First-principles data

A C atom (bonded to 2 H, C and Al, and to Ti of the surface) of intact adsorbed AlEt3 on bare (101) surface of anatase TiO2 (adsorbed at a surface density of 0.86 × 10¹⁴ per cm²) was studied in PBEsol ΔSCF on r2SCAN+rVV10 geometries (remark: its lab check passed, but had no case like this; at best metastable, as a reacted form is lower), where its EB(C 1s) (adsorbate-free surface E_vac = 0, calibrated to one experimental line) equals 288.85 eV.

A Ga atom (bonded to 4 O; 3.03 Å from the defect) at an O vacancy holding two H (charge +2; as one H on metal and a hydroxyl; the missing O was bonded to 1 In and 2 Ga; nearest metals Ga at 1.8 Å, Ga at 1.9 Å, In at 2.3 Å, Ga at 3.1 Å and Ga at 3.3 Å) in amorphous In-Ga mixed oxide with a molar In-to-Ga ratio of 1:5 was studied in DFT-r2SCAN (remark: not checked against measurements; a learned potential made the glass; without the cell's charged background, about 0.2 eV higher per unit of positive charge; with the core hole its sign may differ), where its initial-state ΔBE(Ga 1s) vs. the Ga mean in the defect-free film equals 0.13 eV and its change in the atom's initial-state Ga 1s binding energy on introducing the defect equals 0.17 eV.

Within r2SCAN+rVV10 on r2SCAN geometries, one impact of a neutral 25 eV Xe atom on clean Si(100)-p(2×2) (buckled dimers) + 10.2 Cl/nm² (perpendicular incidence, target point 0.1 Å from the highest Si, line 1.85 Å from Cl lying 1.0 Å above the top and 0.10 Å from Si lying at the top, substrate at 0 K) (remark: not checked against measurements; one trajectory, not a mean) is found to have an E(relaxed slab) + E(departed species at rest) − E(initial slab) − E(free projectile) of 2.77 eV.

Within ωB97M-V//r2SCAN+rVV10, the reaction Hf(acnac)2* + 2 Cl* → Hf vacancy + HfCl2(acnac)2(g) (acnac = 4-iminopent-2-en-2-olate) at a top Hf atom (originally bonded to 4 O and 3 Cl) on chlorinated m-HfO2(-111) with 9.2 Cl/nm² (lateral cell area of 1.31 nm²) (remark: not checked against measurements; includes the strain of a crowded layer; may include a rearrangement of the surface) is found to have an etch product desorption energy of 2.72 eV.

A surface N atom (bonded to 2 Si, and to Ru of the adsorbate; 0.2 Å below the adsorbate-free surface's top heavy atom) beside intact adsorbed RuCp2 on clean β-Si3N4(0001) surface (adsorbed at a surface density of 0.67 × 10¹⁴ per cm²) was studied in r2SCAN+rVV10 (remark: the surface is metastable, as it has a lower form; partly dissociated, with a bond stretched by over 18%), where its d_min(N–Si) equals 1.64 angstrom, its d_max(N–Si) equals 1.75 angstrom and its bond length between surface N and adsorbate Ru equals 2.18 angstrom.

the reaction Ni(tmeda)Cl2* → NiCl2* + tmeda* on Al/Ni-terminated NiAl(110) precovered with 5.5 C2H5 per nm² (1.64 nm² cell, tmeda: tetramethylethylenediamine) was studied in optB88-vdW//rev-vdW-DF2 (remark: the same calculation in rev-vdW-DF2 missed its lab check on clean surfaces' barriers; the layer has a lower arrangement that the search missed; the search may have missed a lower arrangement of the layer; DFT didn't follow the whole path), where its activation energy from the adsorbed reactant equals 0.72 eV.

Within LAK on r2SCAN geometries, an O vacancy holding one H (charge 0; as H on metal; the missing O was bonded to 3 In and 1 Zn; nearest metals In at 2.0 Å, In at 2.1 Å, In at 2.4 Å, Zn at 2.5 Å and Zn at 3.5 Å) in amorphous phase of In-Ga-Zn-O with 2:1:1 cation stoichiometry (remark: not checked against measurements; a learned potential made the glass; it may ionize in a larger cell; this form is never the stable one in HSE06) is found to have an rms width of the whole ESR spectrum from In, Ga and H hyperfine coupling of 272.5 mT, a root-mean-square width of the entire electron spin resonance spectrum arising from indium, gallium and hydrogen hyperfine interactions (neglecting the nucleus that broadens it most) of 120.6 mT and a normalized participation ratio of the spin density (~170-atom cell) of 0.064.

A C atom (bonded to O and Co) of intact adsorbed CoCp(CO)2 on pristine (-111) facet of m-ZrO2 (adsorbed at a surface density of 0.75 × 10¹⁴ per cm²) was studied in r2SCAN+rVV10, where its length of the C–O bond equals 1.19 angstrom, its length of the C–Co bond equals 1.66 angstrom and its perpendicular height above the outermost heavy atom of the adsorbate-free substrate equals 1.3 angstrom.

Within DFT (LDA), a bilayer of α-In2Se3-type In2Te3 (fourfold side down) on α-In2Se3-type In2Te3 (fourfold side up) midway between AcBbA BcCaB and AcBbA CaAbC stacking (sites labeled bottom to top, uppercase for anions and lowercase for cations) (remark: not checked against measurements; a layer's own planes slip at some shifts, so it may keep its form only by symmetry) is found to have a bilayer energy minus that of the AcBbA BcCaB stacking order of 29.08 meV per unit cell and a vertical separation between the closest atomic planes of neighboring layers of 3.261 angstrom.

Within RPBE//r2SCAN+rVV10, the reaction S(g) → S(surface) on Ir(100) slab, initially bare, with S surface coverage of 13.6 atoms per square nanometre (lateral cell area of 1.18 nm²) (remark: r2SCAN+rVV10 missed its lab check; a rebuilt layer, which a real surface needn't reach) is found to have a mean energy change of the reaction on going from zero to this coverage of -3.70 eV.

Within optB88-vdW//rev-vdW-DF2, the reaction Al(CH3CH(CH2)CH3)2I* → Al(CH3CH(CH2)CH3)I* + CH3CH(CH2)CH3* on Al/Cu-terminated θ-CuAl2(101) (remark: this method puts whole depositions too far uphill) is found to have a ΔE_rxn (species adsorbed separately) of -0.21 eV.

Within harmonic transition-state theory on RPBE//rev-vdW-DF2, the reaction Ni(dmap)2* → Ni(CH3N(CH3)CHCH(CH3)O)(dmap)* + H* on Ni/Si-terminated NiSi(111) (dmap: 1-dimethylamino-2-propoxide) (remark: the barrier may be far too high, as the path may not begin at the reactant's lowest pose) is found to have a 200 °C forward rate constant, log10(k/s⁻¹) of -13.4, a 300 °C forward rate constant, log10(k/s⁻¹) of -8.9, a 400 °C forward rate constant, log10(k/s⁻¹) of -5.7, a log10 kb (s⁻¹ per site, unit coverages) at 300 °C of -4.5 and a log10 of the reaction probability per gas-surface collision at 300 °C of -2.9.

Within rev-vdW-DF2 with HSE06 band edges, a potassium interstitial defect (K_{i}) in hexagonal germanium(IV) oxide (Δμi = 0 for all elements, relative to the elemental phases) (remark: a lower state may be missing; not checked against measurements) is found to have a defect formation energy E^f for a mid-gap Fermi level of -1.80 eV and a preferred defect charge q with the electron chemical potential at mid-gap of 1 e.

Within HSE06 ΔSCF on r2SCAN+rVV10 geometries, an F atom (bonded to Mo, and to 2 Zn of the surface) of intact adsorbed MoF6 on fluorinated wurtzite ZnO(10-10), with 11.9 F per nm² (coverage 0.75 per nm²) (remark: not checked against measurements; the surface is metastable, as it has a lower form; partly dissociated, with a bond stretched by over 18%; at best metastable, as a reacted form is lower; a bond of the surface opens) is found to have a F 1s core-electron binding energy shift (ΔCEBE) relative to F bound to Mo in an isolated MoF6 molecule of -0.85 eV.

Within DFT-r2SCAN, Ar at a vacancy trap on the Ni sublattice of orthorhombic Ni2Si (dinickel silicide) (space group Pnma, orthorhombic) (lowest inequivalent Ni site, Ar nearest neighbours: 10 Ni, 6 Si, including creation of the vacancy, Ar from Ar(g), removed Ni relative to pure Ni) (remark: not checked against measurements) is found to have a solution energy E_sol excluding zero-point energy of 9.24 eV and a solution energy E_sol including zero-point energy of 9.29 eV.

Within DFT-PBEsol, polar o-HfO2 co-doped with cation-site Sc (6.25%) and anion-site H (3.12%) (fully relaxed, one Hf30Sc2O62H2 SQS, uniform shift-across (SA) switching path through Pbcm, O passing through the cation planes) (remark: the same calculation in r2SCAN+rVV10 missed its lab check; real films switch at far lower fields) is found to have an intrinsic coercive field from the maximum slope of the switching path, forward of 17.2 MV/cm and a backward intrinsic coercive field (maximum-slope estimate from the switching path) of 17.2 MV/cm.

Within HSE06 on r2SCAN geometries, an O atom (bonded to 4 In; 3.32 Å from the defect) at an O vacancy holding one H (charge -1; as H on metal; the missing O was bonded to 3 In; nearest metals In at 1.7 Å, In at 2.0 Å, In at 2.3 Å, In at 2.9 Å and Zn at 3.4 Å) in amorphous In-Zn mixed oxide with a molar In-to-Zn ratio of 5:1 (remark: such values missed their lab check; a learned potential made the glass; the structure isn't a minimum in HSE06; it may ionize in a larger cell; metals trap two of the electrons, and in HSE06 such forms are almost never as stable as charge +1) is found to have a ¹⁷O quadrupolar coupling constant C_Q of 2.92 MHz.

Within transition-state theory on RPBE with PBEsol's prefactor, a lone Cu adatom on two epitaxial Ni monolayers strained to the in-plane lattice of the underlying Ru(0001) (remark: not checked against measurements; the adatom is metastable, as it's lower once it enters or rearranges the surface; it's partly embedded in the top layer; the added element's arrangement is assumed) is found to have an adatom hop rate per path along the easy diffusion direction at 25 °C of 1.5e+11 s⁻¹.

An ordered monolayer of the alkyne C8H6 (R-C≡CH → RCC* + ½ H2, R = phenyl) on bare Ni(111) surface (3.21 × 10¹⁴ molecules/cm², 1 per cell) was studied in rev-vdW-DF2 (remark: not checked against measurements; uncertain by about 0.2 μB), where its change in spin moment of the ferromagnetic slab upon adsorption equals -1.2 μB per molecule.

Within r2SCAN+rVV10 + harmonic transition-state theory on rescaled rev-vdW-DF2 geometries and vibrations, near-surface diffusion of Si deeper into Al/Ru-terminated RuAl(110) (1.3 Si per nm², inward diffusion, most stable site on the surface to most stable site at 2.15–4.3 Å depth) (remark: not checked against measurements; the slab may have a lower magnetic state; the saddle leads to a state with a displaced host atom) is found to have a base-10 logarithm of the rate constant in s⁻¹ at 200 °C of -42.6, a base-10 logarithm of the rate constant in s⁻¹ at 300 °C of -33.0 and a base-10 logarithm of the rate constant in s⁻¹ at 400 °C of -26.3.

Gold incorporated on the zinc sublattice (AuZn) in cubic zinc monosulfide was studied in DD-RSH-CAM (remark: this method missed its lab check on levels), where its zero-phonon line (ZPL) for electron capture at q = 0 equals 2.69 eV, its lattice reorganization energy λ (e⁻ capture, initial q = 0) equals 0.32 eV, its mean phonon energy of the q → q − 1 electron-capture transition with q = 0 equals 33 meV, its classical barrier for electron capture by multiphonon emission at a center of charge 0 equals 4.33 eV, its luminescence band maximum for radiative capture of an electron by the defect with charge 0 equals 2.37 eV and its PL FWHM (300 K, electron capture, initial charge 0) equals 0.32 eV.

Within LAK on r2SCAN geometries, an O atom (bonded to 2 In and 1 Zn; 3.74 Å from the defect) at an O vacancy with one H 2.9 Å away (charge -1; as H on metal; the missing O was bonded to 1 In and 2 Ga; the metals nearest to the vacant site are Ga at 1.4 Å, Ga at 1.6 Å, In at 2.2 Å, Ga at 2.8 Å and Ga at 3.5 Å) in amorphous phase of In-Ga-Zn-O with 2:3:1 cation stoichiometry (remark: such values missed their lab check; a learned potential made the glass; metals trap two of the electrons, and in HSE06 such forms are almost never as stable as charge +1) is found to have a ¹⁷O quadrupolar coupling constant C_Q of 2.98 MHz.

the gas-phase dissociative electron attachment e⁻ + NbCl4(NHtBu) → NbCl4⁻ + NHtBu was studied in PBE0-D3(BJ)//ωB97X-D3(BJ) (remark: not checked against measurements), where its thermochemical threshold at 0 K equals 0.05 eV.

Within RPBE//rev-vdW-DF2, the reaction Si3H8* + F* → SiH3SiH2SiH2* + HF* on Si-terminated tetragonal MoSi2(112) precovered with 14.5 F per nm² (1.24 nm² cell) (remark: the surface itself rearranges; an adsorbed state may be short-lived; the layer rearranges into a higher form than its reference, and a lower one may exist; the layer has a lower arrangement that the search missed; the barrier may be far too high, as the path may not begin at the reactant's lowest pose; may include a further rebuilding of the surface) is found to have an activation barrier for the back reaction starting from separately adsorbed products of 2.06 eV.

A Zn atom (bonded to 4 O; 3.37 Å from the defect) at interstitial H (charge -1; as a hydroxyl; nearest metals Zn at 2.4 Å, Zn at 2.4 Å, Zn at 2.4 Å, Zn at 2.6 Å and Zn at 2.7 Å) in amorphous In-Zn mixed oxide with a molar In-to-Zn ratio of 1:5 was studied in HSE06 on r2SCAN geometries (remark: such values missed their lab check; a learned potential made the glass; metals trap two of the electrons, and in HSE06 such forms are almost never as stable as charge +1; includes a lasting rearrangement of the glass), where its C_Q (e²qQ/h) of ⁶⁷Zn equals 22.2 MHz.

The etch step (*NH)2(*O)Si(OH) + HF(g) + H2O(g) → (*NH)2(*O)SiF + H2O(g) + H2O(g) (HF replacing OH, with H2O as the proton's relay) on a-Si2N2O slab carrying 1.7 NH2, 3.4 OH and 3.4 NH per nm² of surface (at the silicon atom that originally has 1.62 and 1.66 Å Si-O bonds and 1.70 and 1.73 Å Si-N bonds, losing the 1.62 Å bond, 1.18 nm² per cell) was studied in r2SCAN+rVV10 (remark: its edge-sharing tetrahedra may be unusually reactive; one patch of a glass that a learned potential made; one site of one small amorphous model; the surface is metastable, as it has a lower form), where its calculated electronic gap of the thin product slab (surface states included, no gas-phase products present) equals 4.44 eV.

Within HSE06 on r2SCAN geometries, heavily doped AlP (F-43m) with 3.12% substitution of P by S ([S] = 7.6×10²⁰ cm⁻³) (periodic neutral impurities, r2SCAN lattice of the undoped host, spin-orbit coupling neglected) (remark: not checked against measurements) is found to have a scattering potential of the dopant for conduction electrons (product of cell volume and r.m.s. matrix element, wave vector change 1.15 Å⁻¹, 0.00 eV from the band edge) of 63 eV Å³.

Beryllium incorporated on the gallium sublattice (BeGa) in rhombohedral ZnInGaO4 (IGZO) (space group R3m, rhombohedral) (orientationally averaged, ordered configuration, 1×10²⁰ cm⁻³ defects in the +1 charge state, without scattering by free carriers) was studied in HSE06 (partly with r2SCAN force constants) + T-matrix and Boltzmann transport (remark: the same calculation in r2SCAN missed its lab check on dopants that give free carriers; the defect's scattering is probably a little low; the real, disordered material conducts heat much less well), where its phonon thermal conductivity at 300 K with defect-induced force-constant changes but no mass difference equals 18.3 W m-1 K-1.

An In atom (bonded to 6 O; 3.51 Å from the defect) at an O vacancy holding one H (charge -1; as H on metal; the missing O was bonded to 1 In and 3 Zn; nearest metals Zn at 1.7 Å, Zn at 1.9 Å, In at 2.0 Å, Zn at 2.1 Å and Zn at 3.3 Å) in amorphous phase of In-Ga-Zn-O with 3:1:2 cation stoichiometry was studied in DFT-r2SCAN (remark: such values missed their lab check, which had only other elements; a learned potential made the glass; it may ionize in a larger cell; metals trap two of the electrons, and in HSE06 such forms are almost never as stable as charge +1), where its ¹¹⁵In NMR quadrupolar coupling parameter C_Q equals -340 MHz and its quadrupole asymmetry parameter η equals 0.58.

Within HISS, tin incorporated on the silicon sublattice complexed with sulfur incorporated on the oxygen sublattice (SnSi–SO) in α-quartz silicon(IV) oxide (space group P3221, trigonal) (overall spin moment 0 μB when the defect charge is +2, 1 μB when it is +1, metastable arrangement when it is +1) (remark: it has rearranged away from the named sites; one charge is never the lowest (negative U); such values missed their lab check) is found to have a vertical emission energy for radiative electron capture at charge state +2 of 4.00 eV, a vertical photoionisation energy for electron release from charge state +1 of 8.14 eV, an Eem for hole capture at q = +1 (vertical, if radiative) of 0.83 eV and a vertical absorption energy for exciting a valence band electron to the defect at charge +2 of 4.97 eV.

a dangling bond of N3≡Ga• type near the SiO2 interface with both polar faces of GaN (0.7 Å into the GaN from interface 1, the Ga face, (0001), of GaN against SiO2, total charge 0, reaction: Ga• + H2 → Ga-H + H) was studied in LC-ωPBE (remark: one path at one site in one model; not checked against measurements), where its reaction energy referenced to isolated reactants, with the products fully separated equals 1.00 eV.

A Zn atom (bonded to 4 O; 2.46 Å from the defect) at interstitial H (charge -1; as a hydroxyl; nearest metals Ga at 2.3 Å, Zn at 2.5 Å, Ga at 2.5 Å, Ga at 2.8 Å and Zn at 3.0 Å) in amorphous phase of In-Ga-Zn-O with 1:1:2 cation stoichiometry was studied in DFT-r2SCAN (remark: such values missed their lab check; a learned potential made the glass; metals trap two of the electrons, and in HSE06 such forms are almost never as stable as charge +1; includes a lasting rearrangement of the glass), where its C_Q (e²qQ/h) of ⁶⁷Zn equals 9.2 MHz and its quadrupole asymmetry parameter η equals 0.30.